* Mo2SSe2Te (P3m1), Sb substituting for Te (site 2 of 2), 1 in 6: DFT-LDA (remark: doubtful: it includes the strain energy of another functional's geometry) substitution energy E_sub 0.7 eV
* Zr3Ag (P4/mmm), Pd_Ag, (001)-oriented, in-plane biaxial strain of -1%, 1 of 8 sites doped: r2SCAN meta-GGA (remark: doubtful: it includes the strain energy of another functional's geometry) substitution energy E_sub -0.9 eV
* Ge4SSe2Te (R3m), As substituting for Se (site 1 of 2), 1 in 8: PET-OMat-S (machine-learned potential) substitution energy E_sub 0.7 eV
* Si, P_Si, sublattice concentration 1/54: DFT-LDA (remark: doubtful: it includes the strain energy of another functional's geometry) substitution energy E_sub 0.1 eV
* In2Ga2AlSb5 (C2), Cd_Ga (site 2 of 2), sublattice concentration 1/6: DFT-LDA (remark: doubtful: it includes the strain energy of another functional's geometry) substitution energy E_sub 0.6 eV
* Hf6Ni16Ge7 (Fm-3m), In substituting for Ge (site 2 of 2), 1 in 7: DFT (PBEsol) substitution energy E_sub 1.6 eV
* wurtzite AlN (P63mc), In substituting for Al, 1 in 18: r2SCAN meta-GGA (remark: doubtful) substitution energy E_sub 3.8 eV
* Mg3CdO4 (P4/mmm), Cl_O (site 2 of 3), (001)-oriented, in-plane biaxial strain of -1%, 1 of 16 sites doped: DFT (PBEsol) substitution energy E_sub 4.9 eV
* B2NP (P3m1), Si_P, sublattice concentration 1/9: DFT (PBEsol) substitution energy E_sub 1.5 eV
* CuZr2 (I4/mmm), Zn_Cu, sublattice concentration 1/9: DFT (PBEsol) substitution energy E_sub -0.1 eV
* NbMoS4 (Cm), As substituting for S (site 1 of 4), 1 in 24: vdW-DF-cx (remark: doubtful: it includes the strain energy of another functional's geometry) substitution energy E_sub 2.2 eV
* V2N3 (P-3m1), Mo_V, sublattice concentration 1/14: DFT-LDA (remark: doubtful: it includes the strain energy of another functional's geometry) substitution energy E_sub 1.1 eV
* tetragonal WSi2, Nb_W, (001)-oriented, in-plane biaxial strain of -2.4%, 1 of 9 sites doped: DFT (PBE) substitution energy E_sub -0.4 eV
* HfZrTiSe6 (P3m1), Sb_Zr, sublattice concentration 1/4: rev-vdW-DF2 (remark: doubtful: it includes the strain energy of another functional's geometry) substitution energy E_sub 4.4 eV
* SnSi3O8 (Immm), Ag substituting for Si (6-fold site), 1 in 12: DFT (PBEsol) (remark: doubtful: it includes the strain energy of another functional's geometry) substitution energy E_sub 9.8 eV
* HfNbSnS6 (P3m1), Cl_S (site 5 of 6), sublattice concentration 1/24: PET-OMat-S (machine-learned potential) (remark: doubtful: it includes the strain energy of another functional's geometry) substitution energy E_sub -1.3 eV
* CdHg2SeTe2 (P3m1), Sb_Se, sublattice concentration 1/4: DFT (PBEsol) substitution energy E_sub 0.9 eV
* SnSi4C5 (R3m), N_C (site 4 of 5), sublattice concentration 1/15: PET-OMAD-S (machine-learned potential) substitution energy E_sub -1.0 eV
* TaNbN2 (Pmm2), O_N (site 2 of 4), sublattice concentration 1/12: DFT (PBE) (remark: doubtful: it includes the strain energy of another functional's geometry) substitution energy E_sub -0.4 eV
* YAuCu4 (F-43m), Hf_Y, sublattice concentration 1/4: vdW-DF-cx (remark: doubtful: it includes the strain energy of another functional's geometry) substitution energy E_sub 0.5 eV
* GeSi5N8 (I-4), Ga_Si (site 1 of 2), sublattice concentration 1/10: PBE+D3(BJ) (remark: doubtful: it includes the strain energy of another functional's geometry) substitution energy E_sub 3.1 eV
* AlB2-type MnB2 (P6/mmm), Cl_B, sublattice concentration 1/16: DFT (PBE) substitution energy E_sub 5.8 eV
* Ge6STe5 (P1), Ga substituting for Ge (site 4 of 6), 1 in 12: AM05 (remark: doubtful: it includes the strain energy of another functional's geometry) substitution energy E_sub -0.1 eV
* ZnWO4 (P2/c), Cu substituting for Zn, 1 in 4: DFT (PBE) substitution energy E_sub 2.2 eV